## Pb3CuNb12 (space group Fm-3)
HSEsol results
remark: doubtful: it includes the strain energy of another functional's geometry
mixing energy relative to Nb3Cu and Nb3Pb in the Pm-3n structure: 42.73 meV/atom